First-principles data

Task: estimate the r²SCAN+SOC result for a Nb dopant on a Zr site in Zr3InC (Pm-3m) (4.17% Nb).
Answer: density of states within about 0.4 eV of the Fermi energy 0.526 states/eV per atom

Q: What does PBEsol give for Ti3VTe6 (R-3)?
A: The density of states within about 0.4 eV of the Fermi energy is 0.718 states/eV per atom, the spin polarisation of the electronic states near the Fermi level is 12.36 % and the highest spin moment of any atom is 1.690 μ_B.

Q: What does N12 give for Se substituting for N in Ti2InN (P63/mmc) (1 in 8)?
A: The density of states within about 0.4 eV of the Fermi energy is 0.587 states/eV per atom.

Q: What does r²SCAN+D3(BJ) give for a Sb dopant on a Sn site (site 2 of 4) in VSn4S3Se7 (P3m1) (1 in 12)?
A: The density of states within about 0.4 eV of the Fermi energy is 0.263 states/eV per atom, the spin polarisation of the electronic states near the Fermi level is 55.29 % and the highest spin moment of any atom is 1.760 μ_B.

Q: What does LDA give for an O dopant on a N site (site 5 of 5) in Ga4Al2N5As (P3m1) (1 in 15)?
A: The density of states within about 0.4 eV of the Fermi energy is 0.155 states/eV per atom.

Task: estimate the HSE12s result for a Mo dopant on a Hf site (3-fold site) in Hf5Co2Sb (Fmmm) (1 in 20).
Answer: density of states within about 0.4 eV of the Fermi energy 0.679 states/eV per atom

Q: What does WC give for HfPdZn4 (P4/mmm)?
A: The density of states within about 0.4 eV of the Fermi energy is 0.456 states/eV per atom.

Task: estimate the r²SCAN-L result for an Al dopant on a Si site in A15 W3Si (1 in 8).
Answer: density of states within about 0.4 eV of the Fermi energy 0.434 states/eV per atom

Task: estimate the PBEsol result for an Al dopant on a Ga site (4-fold site) in Sr2Ni4Ga3Sn (C222) (1 in 9).
Answer: density of states within about 0.4 eV of the Fermi energy 0.598 states/eV per atom

Q: What does r²SCAN+SOC give for Pd3Cu3In2 (Pmmm)?
A: The density of states within about 0.4 eV of the Fermi energy is 0.308 states/eV per atom.

Q: What does HSE06 give for a Ta dopant on a Hf site (9-fold site) in Hf3CuGa3 (C2/m) (8.33% Ta)?
A: The density of states within about 0.4 eV of the Fermi energy is 0.418 states/eV per atom.

Q: What does r²SCAN give for Pt7Cu5 (C2/m)?
A: The density of states within about 0.4 eV of the Fermi energy is 0.853 states/eV per atom.